DFT (PBEsol) gives CoPtO3 [Cmmm] a formation energy of -0.72 eV/atom.
r2SCAN meta-GGA gives CoAuSn [I4/mmm] a lattice constant a of 4.056 Å, a lattice constant c of 12.45 Å, a density of 12.15 g/cm³, a mean distance to the nearest neighbour of 2.657 Å, a shortest distance from Au to its first shell of neighbours of 2.649 Å and a longest distance from Au to its first shell of neighbours of 2.868 Å.
HSE06+D3 gives SeO2 [Pmc2_1] (external pressure of 1 GPa) a longest distance from O to its first shell of neighbours of 1.789 Å and a change in volume of -4.452 %.
HSE06 hybrid DFT predicts that CdSn3S3Se [R3m] has a computed band gap of 0.40 eV.
mBEEF predicts that Sn3C2Si3 [P3m1] has a computed band gap of 0.00 eV.
r2SCAN meta-GGA predicts that Ag3PSe4 [Pmn2_1] (+1.6% isotropic strain within the (100) plane) has a lattice constant a of 7.838 Å, a lattice constant b of 7.455 Å, a lattice constant c of 6.779 Å, a density of 5.622 g/cm³, a mean distance to the nearest neighbour of 2.382 Å and a shortest distance from Ag to its first shell of neighbours of 2.623 Å.
MACE-MPA-0 (machine-learned potential) gives CoNiPt2 [P-6m2] a bulk modulus of 219 GPa.
DFT (PBEsol) predicts that LuGa3C3 [Cc] has a hole mass (harmonic mean over directions) of 1.122 m_e.
HSE06+D3 gives C5H5FBrN [P2_1/m] (external pressure of 1.5 GPa) a lattice constant a of 6.431 Å, a lattice constant b of 5.808 Å, a lattice constant c of 8.014 Å, a density of 2.034 g/cm³, a mean distance to the nearest neighbour of 1.188 Å and a shortest distance from N to its first shell of neighbours of 1.062 Å.
BEEF-vdW gives LuNi3Si2 [P6/mmm] a formation energy of -0.67 eV/atom.
r2SCAN meta-GGA predicts that Mg2Zr2Sc [I4/mmm] has a formation energy of 0.00 eV/atom.
AM05 predicts that Cd2LuSbO6 [C2/m] has a mean electron effective mass of 0.22 m_e.